Calculated properties

Formula & Case & Method & Remark & Result \\
\hline
isolated graphene monolayer & one impact of a neutral 50 eV Ar atom, incidence along the surface normal, lateral distance 0.76 Å to one C at the top and 0.86 Å to another C at the top, slab temperature 0 K, at peak projectile force & r²SCAN molecular dynamics & one trajectory, not a mean & force F exerted on the projectile 34.1 eV/Å; projectile–C nearest-neighbor distance 1.43 Å; projectile depth coordinate measured from the host's highest atom (positive into the solid) -0.88 Å; kinetic energy E$_{kin}$ of the bombarding particle 21.06 eV \\
clean Ru(0001) surface & one impact of a neutral 25 eV O atom, incident perpendicular to a 0 K slab, targeted 0.1 Å from the uppermost Ru atom, undeflected path passing 0.10 Å from a top Ru atom and 1.48 Å from one 2.0 Å below the top, at the instant of peak force on the projectile & r²SCAN molecular dynamics & the pseudopotentials make the closest collision's repulsion too high; one trajectory, not a mean & force F exerted on the projectile 143.4 eV/Å; projectile–Ru nearest-neighbor distance 1.10 Å; projectile depth coordinate measured from the host's highest atom (positive into the solid) -1.08 Å; kinetic energy E$_{kin}$ of the bombarding particle 0.50 eV \\
Si(100)-(2×1), with one Br on each dimer atom & one impact of a neutral 25 eV Br atom, incident along the normal, on a line that passes 0.93 Å from Br 2.1 Å above the top and 0.70 Å from Si at the top, slab at 0 K, at the moment of the greatest force on the projectile & r²SCAN molecular dynamics & one trajectory, not a mean & force F exerted on the projectile 36.8 eV/Å; projectile–Br nearest-neighbor distance 1.70 Å; projectile depth coordinate measured from the host's highest atom (positive into the solid) -3.33 Å; kinetic energy E$_{kin}$ of the bombarding particle 12.78 eV \\
SiO$_{2}$ α-quartz (0001) with 9.7 geminal Si–OH per nm², following replacement of 9.7 OH per nm² with F & one impact of a neutral 25 eV Ar atom, normal incidence, impact parameter 1.19 Å to F (1.3 Å above the top) and 1.39 Å to Si (at the top), slab at 0 K, at the instant of peak force on the projectile & r²SCAN molecular dynamics & one trajectory, not a mean & force F exerted on the projectile 17.4 eV/Å; projectile–F nearest-neighbor distance 1.74 Å; projectile depth coordinate measured from the host's highest atom (positive into the solid) -2.26 Å; kinetic energy E$_{kin}$ of the bombarding particle 17.92 eV \\